DFT results

amorphous InGaZnO4 (cooled at 270 K/ps), O atom (neighbours Ga at 1.87 Å (which has 3 O), Zn at 2.04 Å (4 O), In at 2.18 Å (5 O), In at 2.29 Å (6 O); 3.25 Å from the defect) at an O vacancy (charge 0; the missing O was bonded to 1 In and 2 Ga; nearest metals Ga at 1.7 Å, In at 2.0 Å, Ga at 2.1 Å, Ga at 3.0 Å and Zn at 3.3 Å), 1 eV broadening, energy scale calibrated to ZnO's measured peak by r²SCAN with half a core hole (remark: such values missed their lab check; a learned potential made the glass) => onset of the O K-edge absorption (where the cross-section reaches 0.25 Mb) 531.18 eV, centroid of the O K-edge absorption (over 528 to 548 eV) 538.94 eV, peak energy of the O K-edge absorption (1st of 3 peaks) 533.6 eV, peak energy of the O K-edge absorption (2nd of 3 peaks) 537.3 eV, peak energy of the O K-edge absorption (3rd of 3 peaks) 539.1 eV